Relaxed structures from a DFT study of a C dangling bond (backed by three C, a C on a Si site of the top layer) near the interface of SiO2 on the polar faces of 4H-SiC (model 4)

They can include metastable forms and reference structures, such as a clean host or a free molecule. Learned potentials proposed many of the starting structures, and made any amorphous part.

A reaction's end (C92H8O62Si118, charge -1, net moment 1 μB), relaxed in r2SCAN:
280
Lattice="11.0972 0 0 -0.4268 11.089 0 -0.2095 -0.4619 25.8273" pbc="T T T"
C 8.884 4.117 0.642
C 10.214 9.211 0.55
C 1.645 0.39 0.707
C 9.738 1.119 0.715
C 6.711 1.913 0.684
C 0.762 3.326 0.707
C 7.176 9.96 0.684
C 4.18 10.662 0.738
C 3.768 2.571 0.825
C 5.92 4.712 0.806
C 2.946 5.53 0.773
C -0.043 6.276 0.756
C 8.046 7.029 0.786
C 5.071 7.733 0.822
C 2.183 8.557 0.762
Si 6.315 0.148 1.258
Si 0.351 1.605 1.345
Si 8.45 2.368 1.298
Si 10.594 4.566 1.341
Si 1.68 6.784 1.305
Si 9.77 7.517 1.308
Si 0.805 9.744 1.31
Si 8.92 10.456 1.258
Si 3.349 0.839 1.376
Si 2.479 3.814 1.355
Si 7.627 5.301 1.371
Si 4.644 6.003 1.362
Si 6.771 8.235 1.382
Si 5.444 3.053 1.515
Si 3.842 8.968 1.514
C 6.349 0.126 3.193
C 0.365 1.597 3.231
C 8.471 2.347 3.208
C 10.604 4.555 3.232
C 1.664 6.788 3.217
C 9.767 7.522 3.213
C 0.797 9.724 3.212
C 8.914 10.459 3.179
C 3.355 0.844 3.263
C 5.477 3.057 3.345
C 2.491 3.811 3.252
C 7.625 5.292 3.258
C 4.656 6.016 3.261
C 6.777 8.254 3.262
C 3.81 8.985 3.344
Si 9.752 1.102 3.842
Si -0.051 6.289 3.849
Si 7.203 9.983 3.848
Si 1.644 0.36 3.87
Si 6.78 1.831 3.886
Si 3.759 2.572 3.912
Si 0.785 3.323 3.872
Si 8.904 4.06 3.873
Si 5.925 4.796 3.912
Si 2.933 5.54 3.868
Si 8.064 7.022 3.872
Si 5.086 7.741 3.915
Si 2.077 8.497 3.885
Si 10.186 9.237 3.851
Si 4.229 10.725 3.898
C 9.754 1.101 5.737
C -0.055 6.282 5.738
C 10.186 9.241 5.739
C 7.201 9.983 5.742
C 1.647 0.363 5.755
C 6.78 1.836 5.77
C 3.774 2.576 5.781
C 0.788 3.318 5.754
C 8.906 4.055 5.755
C 5.924 4.797 5.781
C 2.931 5.541 5.751
C 8.059 7.018 5.754
C 5.074 7.753 5.782
C 2.073 8.502 5.762
C 4.222 10.724 5.775
Si 8.057 0.608 6.403
Si 5.069 1.353 6.418
Si 2.067 2.091 6.405
Si 10.181 2.823 6.397
Si 7.206 3.563 6.41
Si 4.208 4.304 6.402
Si 1.221 5.046 6.381
Si 9.337 5.782 6.387
Si 6.35 6.522 6.406
Si 3.357 7.265 6.397
Si 0.366 8.007 6.391
Si 8.479 8.749 6.384
Si 5.5 9.487 6.409
Si 2.508 10.227 6.401
Si 10.608 10.965 6.387
C -0.059 -0.117 8.278
C 8.054 0.61 8.293
C 5.07 1.353 8.305
C 2.072 2.098 8.289
C 10.182 2.822 8.293
C 7.207 3.565 8.3
C 4.21 4.297 8.28
C 1.223 5.044 8.262
C 9.334 5.781 8.274
C 6.339 6.522 8.277
C 3.357 7.266 8.277
C 0.366 8.009 8.28
C 8.477 8.748 8.273
C 5.497 9.489 8.303
C 2.509 10.229 8.291
Si 1.653 0.377 8.914
Si 9.752 1.098 8.938
Si 6.777 1.843 8.941
Si 3.782 2.577 8.927
Si 0.791 3.331 8.923
Si 8.915 4.061 8.934
Si 5.912 4.795 8.913
Si 2.933 5.532 8.899
Si -0.051 6.27 8.898
Si 8.042 7.014 8.889
Si 5.063 7.757 8.918
Si 2.082 8.498 8.914
Si 10.183 9.251 8.904
Si 7.208 9.979 8.935
Si 4.214 10.721 8.946
C 8.035 7.011 10.749
C 1.65 0.383 10.793
C 9.741 1.094 10.839
C 6.78 1.844 10.826
C 3.782 2.56 10.813
C 0.786 3.339 10.808
C 8.92 4.067 10.831
C 5.904 4.79 10.783
C 2.935 5.523 10.759
C -0.043 6.271 10.765
C 5.064 7.758 10.795
C 2.09 8.496 10.787
C 10.189 9.255 10.777
C 7.213 9.979 10.829
C 4.216 10.719 10.848
Si 9.76 7.508 11.325
Si 0.353 1.616 11.408
Si 2.514 3.799 11.442
Si 7.605 5.287 11.413
Si 4.624 6.029 11.399
Si 1.67 6.761 11.409
Si 6.775 8.25 11.425
Si 0.814 9.731 11.405
Si 6.366 0.126 11.468
Si 3.349 0.851 11.469
Si 8.476 2.352 11.487
Si 5.477 3.066 11.464
Si 10.626 4.585 11.502
Si 3.786 8.977 11.486
Si 8.916 10.447 11.518
C 9.745 7.502 13.126
C 0.321 1.641 13.268
C 7.57 5.275 13.291
C 4.609 6.031 13.271
C 1.7 6.706 13.255
C 6.797 8.245 13.313
C 0.85 9.776 13.254
C 6.403 0.147 13.369
C 8.452 2.376 13.407
C 5.299 3.023 13.39
C 2.658 3.662 13.353
C 3.818 8.991 13.372
C 3.445 1.114 13.461
C 10.649 4.605 13.488
C 8.925 10.426 13.527
C 3.802 2.622 13.73
Si 8.103 7.012 13.809
Si 1.521 0.39 13.859
Si 5.818 4.774 13.908
Si 2.933 5.462 13.897
Si 5.099 7.717 13.913
Si 4.314 10.678 13.928
Si 9.744 1.124 13.998
Si 6.724 1.895 14.019
Si 0.876 3.313 13.979
Si 8.869 4.123 14.015
Si -0.014 6.485 13.966
Si 10.325 9.071 13.984
Si 1.918 8.419 14.15
Si 7.17 9.937 14.051
H 3.234 0.682 14.486
C 0.206 7.959 15.199
O 8.381 6.98 15.429
O 1.419 0.458 15.512
O 5.675 4.926 15.538
O 2.84 5.427 15.532
O 5.366 7.53 15.543
O 10.003 1.237 15.637
O 0.837 3.045 15.627
O 8.611 4.357 15.647
O 4.302 10.633 15.578
O 6.942 1.918 15.651
O 6.81 9.87 15.691
Si 0.412 1.57 16.179
H 0.274 8.037 16.273
Si 8.442 5.755 16.486
Si 5.611 6.235 16.507
Si 5.483 10.195 16.604
Si 2.904 5.521 17.127
Si 6.716 1.848 17.239
O 7.04 6.039 17.317
O 9.766 5.754 17.41
O 1.444 6.128 17.542
O 4.313 6.288 17.489
O 6.237 0.354 17.574
O 5.529 2.875 17.601
O 0.532 1.469 17.767
O 4.896 9.184 17.758
O 3.183 4.143 17.942
O 8.009 2.016 18.228
Si -0.031 6.222 18.222
O -0.372 7.768 18.604
Si 4.464 3.452 18.658
Si 0.229 0.887 19.234
O 10.484 10.395 19.16
Si 4.579 9.626 19.296
O 3.923 -0.263 19.432
O 3.761 2.295 19.499
O 0.05 5.245 19.542
Si -0.027 8.963 19.629
O 5.384 4.33 19.693
O 10.114 1.792 19.836
Si 8.493 1.975 19.786
O 1.576 9.018 19.761
O 5.941 10.021 20.019
O 1.587 0.95 20.117
Si 3.207 0.971 20.18
O 2.26 6.474 20.232
O 4.026 8.378 20.181
O 7.915 3.382 20.397
Si 2.529 8.03 20.616
O 7.96 0.764 20.744
Si 1.089 5.46 20.742
Si 6.433 3.893 20.858
O 8.237 9.264 20.936
O 10.577 8.515 21.111
Si 7.06 10.35 21.088
O 1.809 4.158 21.394
O 5.8 2.6 21.594
O 8.583 6.749 21.732
O 3.653 1.064 21.752
Si 9.15 8.265 21.803
O 6.543 5.139 21.884
O 0.397 6.183 22.02
O 2.15 8.217 22.2
Si 4.567 2.153 22.514
O 6.554 10.078 22.61
Si 7.494 6.105 22.752
Si 2.438 4.372 22.892
O 3.772 3.497 22.952
Si 1.39 7.028 23.018
O 2.613 5.953 23.293
O 6.638 7.378 23.376
O 9.179 8.571 23.41
Si 6.249 8.947 23.735
O 5.202 1.537 23.882
O 8.243 5.173 23.891
O 4.641 9.03 23.948
O 7.65 2.548 24.044
O 2.97 -0.347 24.139
O 1.007 1.436 24.106
O 10.117 3.24 24.09
O 1.457 3.938 24.076
O -0.021 10.066 24.072
O 0.329 7.472 24.162
Si 10.374 8.684 24.513
Si 8.651 3.726 24.579
Si 1.475 0.005 24.68
Si 0.473 2.846 24.69
Si 6.268 2.273 24.858
Si 3.467 9.623 24.875
O 7.039 9.465 25.055
O 5.739 3.835 25.213
O 2.453 8.328 25.198
H 9.535 0.668 25.443
H 2.772 5.079 25.51
H -0.254 5.797 25.489
H 7.797 6.569 25.523
H 3.623 2.121 25.559
H 4.802 7.277 25.557

A reaction's end (C92H8O62Si118, charge -1, net moment 1 μB), relaxed in r2SCAN:
280
Lattice="11.0972 0 0 -0.4268 11.089 0 -0.2095 -0.4619 25.8273" pbc="T T T"
C 10.217 9.211 0.549
C 8.888 4.117 0.641
C 1.648 0.39 0.704
C 9.741 1.119 0.712
C 6.716 1.914 0.683
C 0.764 3.326 0.706
C 7.179 9.961 0.68
C 4.184 10.662 0.735
C 3.771 2.572 0.822
C 5.924 4.713 0.805
C 2.949 5.531 0.771
C -0.041 6.276 0.754
C 8.049 7.029 0.785
C 5.074 7.733 0.818
C 2.186 8.557 0.758
Si 6.319 0.149 1.255
Si 0.354 1.604 1.342
Si 8.454 2.368 1.296
Si 10.597 4.566 1.339
Si 1.683 6.784 1.301
Si 9.773 7.517 1.306
Si 0.808 9.743 1.307
Si 8.924 10.456 1.255
Si 3.352 0.839 1.372
Si 2.482 3.814 1.352
Si 7.63 5.301 1.37
Si 4.647 6.003 1.359
Si 6.774 8.235 1.379
Si 5.448 3.054 1.512
Si 3.845 8.967 1.51
C 6.353 0.127 3.19
C 0.367 1.596 3.228
C 8.475 2.348 3.205
C 2.493 3.811 3.248
C 10.606 4.556 3.23
C 1.665 6.788 3.213
C 9.768 7.522 3.211
C 0.799 9.723 3.208
C 8.917 10.459 3.176
C 3.358 0.844 3.258
C 5.48 3.058 3.343
C 7.628 5.292 3.257
C 4.659 6.015 3.257
C 6.779 8.255 3.26
C 3.813 8.983 3.34
Si 9.754 1.102 3.839
Si -0.05 6.29 3.847
Si 10.188 9.237 3.848
Si 7.207 9.984 3.845
Si 1.645 0.36 3.864
Si 6.785 1.832 3.882
Si 3.762 2.572 3.907
Si 0.786 3.323 3.868
Si 8.907 4.06 3.872
Si 5.928 4.797 3.909
Si 2.935 5.54 3.863
Si 8.065 7.023 3.872
Si 5.088 7.74 3.913
Si 2.079 8.495 3.881
Si 4.232 10.724 3.891
C 1.647 0.362 5.747
C 9.755 1.102 5.735
C 0.788 3.319 5.748
C 2.932 5.542 5.745
C -0.055 6.282 5.736
C 10.187 9.241 5.736
C 7.206 9.984 5.74
C 6.786 1.838 5.764
C 3.776 2.577 5.775
C 8.907 4.055 5.755
C 5.927 4.798 5.778
C 8.058 7.019 5.755
C 5.076 7.751 5.78
C 2.075 8.499 5.758
C 4.227 10.722 5.766
Si 8.059 0.609 6.402
Si 5.076 1.352 6.403
Si 2.067 2.091 6.394
Si 10.182 2.823 6.396
Si 7.206 3.565 6.411
Si 4.211 4.308 6.392
Si 1.223 5.046 6.377
Si 9.335 5.782 6.385
Si 6.351 6.522 6.409
Si 3.359 7.264 6.396
Si 0.367 8.008 6.388
Si 8.482 8.749 6.386
Si 5.505 9.484 6.402
Si 2.51 10.226 6.39
Si 10.609 10.965 6.383
C -0.06 -0.117 8.273
C 8.056 0.612 8.295
C 5.08 1.35 8.282
C 2.07 2.097 8.274
C 10.18 2.822 8.294
C 7.204 3.57 8.306
C 4.213 4.303 8.267
C 1.223 5.044 8.258
C 9.327 5.781 8.269
C 6.337 6.522 8.286
C 3.358 7.262 8.278
C 0.366 8.009 8.275
C 8.479 8.748 8.277
C 5.504 9.484 8.292
C 2.512 10.229 8.274
Si 1.654 0.373 8.899
Si 9.755 1.097 8.942
Si 6.779 1.845 8.938
Si 3.79 2.576 8.886
Si 0.789 3.331 8.916
Si 8.914 4.064 8.94
Si 5.908 4.799 8.925
Si 2.933 5.527 8.898
Si -0.059 6.27 8.887
Si 8.041 7.015 8.896
Si 5.062 7.76 8.925
Si 2.083 8.501 8.907
Si 10.187 9.252 8.908
Si 7.21 9.98 8.936
Si 4.222 10.716 8.92
C 3.796 2.561 10.742
C -0.059 6.268 10.745
C 1.657 0.379 10.766
C 9.748 1.094 10.844
C 6.782 1.851 10.83
C 0.784 3.333 10.803
C 8.916 4.071 10.841
C 5.889 4.8 10.81
C 2.929 5.506 10.766
C 8.031 7.015 10.758
C 5.059 7.763 10.805
C 2.091 8.494 10.772
C 10.195 9.257 10.784
C 7.213 9.985 10.83
C 4.228 10.715 10.799
Si 9.758 7.511 11.332
Si 3.371 0.856 11.406
Si 0.368 1.603 11.422
Si 5.466 3.064 11.437
Si 2.521 3.765 11.395
Si 7.597 5.293 11.428
Si 4.591 6.048 11.444
Si 1.656 6.747 11.372
Si 6.774 8.259 11.433
Si 0.828 9.738 11.412
Si 6.356 0.126 11.471
Si 8.484 2.351 11.493
Si 10.628 4.588 11.502
Si 3.782 8.996 11.472
Si 8.92 10.447 11.523
C 9.733 7.513 13.139
C 1.62 6.733 13.168
C 3.427 0.989 13.343
C 0.353 1.617 13.279
C 2.662 3.469 13.289
C 7.536 5.277 13.308
C 4.576 6.109 13.318
C 6.807 8.277 13.32
C 0.872 9.805 13.261
C 6.369 0.146 13.372
C 8.462 2.367 13.416
C 5.271 2.998 13.375
C 3.799 9.037 13.358
C 10.654 4.611 13.497
C 8.932 10.428 13.533
C 3.783 2.468 13.586
H 3.054 4.423 13.595
Si 8.091 7.024 13.826
Si 1.675 0.416 13.88
Si 5.741 4.796 13.916
Si -0.018 6.503 13.947
Si 5.118 7.782 13.948
Si 4.215 10.739 13.938
Si 9.785 1.111 14.001
Si 6.727 1.874 14.008
Si 0.871 3.285 13.983
Si 8.859 4.121 14.02
Si 10.355 9.097 13.96
Si 1.967 8.406 14.093
Si 7.161 9.966 14.054
Si 2.97 6.359 14.361
C 0.282 7.996 15.186
O 8.408 6.972 15.443
O 1.515 0.476 15.533
O 5.639 4.913 15.549
O 10.049 1.192 15.642
O 6.915 1.941 15.644
O 0.836 3.036 15.63
O 2.744 5.219 15.555
O 5.49 7.547 15.564
O 4.257 10.639 15.589
O 8.605 4.346 15.652
O 6.794 9.914 15.693
Si 0.46 1.544 16.176
H 0.306 8.076 16.265
Si 8.444 5.74 16.493
Si 5.62 6.23 16.512
Si 5.454 10.217 16.596
Si 2.872 5.484 17.149
Si 6.696 1.864 17.235
O 7.04 6.007 17.324
O 9.765 5.737 17.419
O 4.279 6.286 17.436
O 6.204 0.375 17.573
O 5.512 2.898 17.597
O 1.435 6.137 17.562
O 0.561 1.459 17.77
O 4.888 9.192 17.752
O 3.166 4.147 18.017
O 7.992 2.027 18.222
Si -0.043 6.217 18.238
O -0.396 7.761 18.614
Si 4.466 3.448 18.687
Si 0.238 0.883 19.231
O 10.492 10.39 19.162
Si 4.578 9.616 19.293
O 3.917 -0.282 19.456
O 3.786 2.272 19.517
O 0.044 5.238 19.554
Si -0.028 8.957 19.631
O 5.393 4.327 19.712
O 1.577 8.994 19.748
O 10.113 1.786 19.818
Si 8.493 1.972 19.775
O 5.944 10.006 20.013
O 1.588 0.948 20.13
Si 3.208 0.959 20.197
O 2.266 6.457 20.237
O 4.031 8.358 20.169
O 7.924 3.376 20.403
Si 2.534 8.015 20.609
O 7.959 0.758 20.73
Si 1.089 5.45 20.749
Si 6.444 3.885 20.872
O 8.244 9.262 20.933
O -0.512 8.518 21.12
Si 7.063 10.344 21.081
O 1.808 4.148 21.402
O 5.81 2.591 21.604
O 8.588 6.749 21.732
O 3.653 1.059 21.768
Si 9.155 8.264 21.804
O 6.553 5.132 21.896
O 0.4 6.179 22.025
O 2.156 8.212 22.193
Si 4.572 2.149 22.52
O 6.558 10.076 22.604
Si 7.502 6.105 22.756
Si 2.445 4.369 22.896
O 3.782 3.498 22.952
Si 1.396 7.027 23.017
O 2.618 5.951 23.294
O 6.643 7.378 23.377
O 9.18 8.569 23.412
Si 6.253 8.947 23.732
O 5.206 1.535 23.89
O 8.254 5.177 23.896
O 4.644 9.03 23.944
O 7.655 2.55 24.043
O 2.972 -0.349 24.138
O 1.008 1.435 24.104
O 10.123 3.243 24.089
O 1.468 3.934 24.083
O -0.02 10.066 24.07
O 0.335 7.474 24.161
Si 10.377 8.683 24.512
Si 8.658 3.728 24.579
Si 1.477 0.004 24.678
Si 0.477 2.845 24.69
Si 6.275 2.274 24.859
Si 3.471 9.623 24.872
O 7.042 9.468 25.052
O 5.745 3.836 25.212
O 2.458 8.326 25.195
H 9.538 0.668 25.439
H 2.776 5.079 25.508
H -0.254 5.797 25.486
H 7.8 6.569 25.522
H 3.627 2.123 25.556
H 4.807 7.276 25.553

A reaction's end (C92H8O62Si118, charge -1, net moment 1 μB), relaxed in r2SCAN:
280
Lattice="11.0972 0 0 -0.4268 11.089 0 -0.2095 -0.4619 25.8273" pbc="T T T"
C 10.218 9.204 0.546
C 8.889 4.111 0.637
C 1.651 0.383 0.704
C 9.743 1.113 0.711
C 6.717 1.907 0.68
C 0.766 3.319 0.705
C 7.181 9.953 0.677
C 4.186 10.655 0.735
C 3.774 2.564 0.822
C 5.926 4.706 0.804
C 2.952 5.524 0.771
C -0.039 6.269 0.752
C 8.051 7.022 0.782
C 5.076 7.726 0.819
C 2.188 8.55 0.758
Si 6.321 0.141 1.252
Si 0.356 1.598 1.34
Si 8.456 2.362 1.293
Si 10.598 4.56 1.336
Si 1.685 6.777 1.3
Si 9.774 7.51 1.303
Si 0.81 9.736 1.305
Si 8.925 10.448 1.253
Si 3.355 0.831 1.371
Si 2.484 3.807 1.35
Si 7.632 5.294 1.368
Si 4.649 5.996 1.359
Si 6.776 8.228 1.377
Si 5.451 3.047 1.511
Si 3.847 8.96 1.51
C 6.355 0.118 3.189
C 0.369 1.588 3.227
C 8.477 2.34 3.204
C 2.496 3.803 3.247
C 10.607 4.549 3.228
C 1.667 6.78 3.213
C 9.77 7.514 3.21
C 0.801 9.714 3.207
C 8.918 10.45 3.175
C 3.361 0.836 3.259
C 5.484 3.051 3.341
C 7.63 5.285 3.256
C 4.661 6.008 3.258
C 6.782 8.246 3.26
C 3.815 8.975 3.342
Si 9.756 1.093 3.837
Si -0.048 6.282 3.846
Si 10.19 9.228 3.847
Si 7.208 9.975 3.845
Si 1.648 0.351 3.862
Si 6.786 1.823 3.881
Si 3.766 2.565 3.906
Si 0.788 3.316 3.865
Si 8.909 4.053 3.87
Si 5.93 4.79 3.909
Si 2.937 5.532 3.863
Si 8.068 7.015 3.872
Si 5.091 7.732 3.914
Si 2.081 8.487 3.881
Si 4.235 10.715 3.892
C 1.65 0.352 5.746
C 9.756 1.091 5.732
C 0.79 3.312 5.745
C 2.934 5.534 5.746
C -0.053 6.274 5.736
C 10.188 9.23 5.737
C 7.206 9.973 5.741
C 6.785 1.826 5.764
C 3.782 2.569 5.773
C 8.909 4.047 5.755
C 5.929 4.792 5.779
C 8.061 7.009 5.757
C 5.081 7.743 5.783
C 2.076 8.489 5.759
C 4.228 10.712 5.769
Si 8.06 0.598 6.401
Si 5.075 1.341 6.408
Si 2.072 2.083 6.384
Si 10.185 2.812 6.39
Si 7.206 3.553 6.404
Si 4.213 4.301 6.392
Si 1.223 5.04 6.378
Si 9.34 5.775 6.389
Si 6.356 6.515 6.415
Si 3.363 7.255 6.395
Si 0.368 7.998 6.39
Si 8.482 8.739 6.386
Si 5.506 9.476 6.406
Si 2.513 10.215 6.391
Si 10.61 10.953 6.381
C -0.059 -0.132 8.271
C 8.055 0.598 8.293
C 5.074 1.336 8.296
C 2.078 2.091 8.257
C 10.184 2.809 8.285
C 7.203 3.552 8.292
C 4.214 4.299 8.27
C 1.223 5.039 8.26
C 9.335 5.772 8.279
C 6.347 6.516 8.297
C 3.364 7.254 8.277
C 0.368 7.998 8.28
C 8.477 8.737 8.277
C 5.504 9.476 8.301
C 2.514 10.213 8.277
Si 1.658 0.371 8.882
Si 9.755 1.084 8.936
Si 6.778 1.83 8.936
Si 3.787 2.574 8.89
Si 0.798 3.317 8.9
Si 8.911 4.046 8.923
Si 5.917 4.785 8.913
Si 2.93 5.526 8.898
Si -0.053 6.266 8.909
Si 8.056 7.009 8.914
Si 5.065 7.753 8.93
Si 2.086 8.483 8.908
Si 10.18 9.235 8.91
Si 7.211 9.969 8.944
Si 4.216 10.699 8.938
C 1.665 0.386 10.736
C 9.747 1.079 10.833
C 6.777 1.83 10.827
C 3.792 2.571 10.754
C 0.798 3.318 10.775
C 8.906 4.046 10.806
C 5.909 4.783 10.791
C 2.93 5.518 10.768
C -0.05 6.258 10.781
C 8.055 7.01 10.787
C 5.06 7.758 10.819
C 2.086 8.477 10.778
C 10.185 9.238 10.783
C 7.213 9.971 10.841
C 4.215 10.694 10.836
Si 0.816 9.749 11.349
Si 3.366 0.868 11.417
Si 0.369 1.591 11.398
Si 5.473 3.053 11.432
Si 2.518 3.784 11.404
Si 7.616 5.281 11.42
Si 4.623 6.023 11.408
Si 1.656 6.749 11.428
Si 9.783 7.504 11.409
Si 6.78 8.244 11.447
Si 6.353 0.108 11.482
Si 8.482 2.331 11.48
Si 10.617 4.539 11.452
Si 3.758 8.969 11.505
Si 8.922 10.434 11.537
C 0.874 9.838 13.148
C 0.353 1.597 13.248
C 3.418 1.055 13.345
C 2.652 3.643 13.323
C 10.633 4.518 13.347
C 7.573 5.267 13.299
C 4.604 6.028 13.276
C 1.683 6.695 13.299
C 9.792 7.499 13.255
C 6.786 8.239 13.335
C 6.352 0.117 13.379
C 8.451 2.344 13.401
C 5.291 3.003 13.367
C 3.741 8.983 13.458
C 8.93 10.411 13.534
C 3.782 2.568 13.601
Si 1.682 0.429 13.863
Si 0.843 3.269 13.922
Si 5.814 4.769 13.895
Si 2.937 5.452 13.9
Si 8.111 7.016 13.854
Si 5.085 7.715 13.943
Si 9.782 1.093 13.987
Si 6.726 1.851 14.005
Si 8.879 4.093 13.984
Si -0.025 6.297 13.956
Si 1.859 8.5 14.036
Si 10.452 9.141 14.042
Si 4.192 10.757 13.97
Si 7.155 9.938 14.062
C 0.554 8.601 15.324
H -0.077 6.056 15.396
O 1.564 0.576 15.504
O 5.663 4.882 15.524
O 2.847 5.387 15.532
O 8.364 6.978 15.479
O 10.06 1.199 15.621
O 6.923 1.923 15.638
O 0.794 3.087 15.579
O 8.659 4.35 15.619
O 5.359 7.487 15.563
O 4.255 10.686 15.615
O 6.768 9.866 15.695
Si 0.465 1.584 16.151
H 0.426 8.106 16.27
Si 8.447 5.719 16.497
Si 5.604 6.182 16.513
Si 5.448 10.215 16.608
Si 2.885 5.484 17.132
Si 6.708 1.851 17.231
O 7.027 5.959 17.317
O 9.726 5.718 17.476
O 1.429 6.098 17.54
O 4.303 6.24 17.491
O 6.241 0.359 17.584
O 5.512 2.874 17.582
O 0.555 1.496 17.748
O 4.868 9.19 17.752
O 3.161 4.108 17.948
O 8.003 2.037 18.209
Si -0.043 6.195 18.238
O -0.375 7.743 18.605
Si 4.459 3.437 18.659
O 10.501 10.389 19.127
Si 0.239 0.885 19.2
Si 4.576 9.612 19.299
O 3.93 -0.276 19.467
O 3.776 2.277 19.507
O 0.057 5.22 19.556
Si -0.018 8.957 19.604
O 5.385 4.318 19.687
O 1.585 9.001 19.742
O 10.113 1.776 19.808
Si 8.495 1.971 19.766
O 5.952 9.987 20.006
O 1.585 0.947 20.107
Si 3.203 0.964 20.191
O 2.265 6.459 20.232
O 4.031 8.357 20.178
O 7.919 3.373 20.392
Si 2.531 8.017 20.607
O 7.949 0.758 20.717
Si 1.096 5.447 20.75
Si 6.437 3.886 20.852
O 8.252 9.268 20.929
O -0.507 8.519 21.096
Si 7.065 10.342 21.074
O 1.821 4.149 21.406
O 5.801 2.599 21.596
O 8.594 6.75 21.722
O 3.637 1.075 21.765
Si 9.166 8.265 21.79
O 6.552 5.138 21.872
O 0.404 6.176 22.025
O 2.153 8.212 22.192
Si 4.569 2.155 22.518
O 6.56 10.073 22.599
Si 7.504 6.103 22.739
Si 2.449 4.372 22.902
O 3.786 3.503 22.968
Si 1.397 7.026 23.017
O 2.62 5.953 23.299
O 6.648 7.374 23.368
O 9.19 8.567 23.399
Si 6.258 8.943 23.726
O 5.207 1.531 23.882
O 8.251 5.169 23.882
O 4.65 9.025 23.944
O 7.656 2.542 24.041
O 2.977 -0.356 24.138
O 1.017 1.433 24.104
O 10.124 3.235 24.087
O 1.465 3.937 24.084
O -0.018 10.064 24.071
O 0.338 7.471 24.163
Si 10.379 8.68 24.507
Si 8.657 3.723 24.572
Si 1.482 0.001 24.676
Si 0.479 2.842 24.688
Si 6.275 2.268 24.855
Si 3.475 9.616 24.871
O 7.048 9.459 25.048
O 5.748 3.83 25.212
O 2.462 8.319 25.195
H 9.54 0.661 25.439
H 2.78 5.074 25.508
H -0.252 5.792 25.485
H 7.802 6.56 25.519
H 3.629 2.114 25.556
H 4.807 7.27 25.554
